Simulation summary

Calculations on tetragonal Be2CuGaTe4 (I-42m, tetragonal) with HSE06+D3 yield a calculated smallest valence-to-conduction band separation at the same k-point of 2.35 eV, a ρ of 5.80 g/cc and an energy relative to competing phases of 19 meV/atom. Calculations on the hexagonal Rh2SiY (10-13) surface (P63/mmc, hexagonal) with r²SCAN yield a surface formation energy of 1.8 J/m^2. Calculations on the (010) surface of Sc5AsTe5 (C2/m) with r²SCAN yield an electron work function of 3.8 eV. Calculations on rhombohedral AgNdO2 (R-3m, rhombohedral) with r²SCAN (remark: 4f moments left out) yield a magnetization M of 0.0 μB/atom. Calculations on ZnAs (Pbca) with r²SCAN's bands fitted to HSE06's (with spin-orbit coupling) yield an E_CBM − E_VBM of the bands used (HSE06+SOC) of 0.91 eV. With r²SCAN+rVV10, harmonic, we obtain for monoclinic Ag2GeTe4Tl2 (P2/c, monoclinic) (element: Te) a minimum optical phonon frequency at q = 0 (r2SCAN, imaginary given as negative) of -39 cm-1, a r2SCAN wavenumber of the highest optical mode at Γ excluding the non-analytical term of 206 cm-1, a r2SCAN frequency of the softest cell-doubling mode (imaginary shown as negative) of -38 cm-1, a largest-magnitude imaginary frequency in the r2SCAN phonon spectrum (shown as negative, 0 if none) of -39 cm-1 and a highest phonon frequency calculated with r2SCAN of 212 cm-1. With r²SCAN, we obtain for orthorhombic LaNi2Si (Cmcm, orthorhombic) a shear modulus of elasticity of 36 GPa and a Young's modulus E of 97 GPa. Calculations on Li3MgNi4O8 (R-3m) with r²SCAN yield a maximum local magnetic moment of 1.65 Bohr magnetons, a μ0M of 0.43 T, an unsigned degree of spin polarisation at EF of 100 % and a magnetic energy difference ΔE = E_other − EFM (lowest-energy other order) of 5 meV per magnetic atom.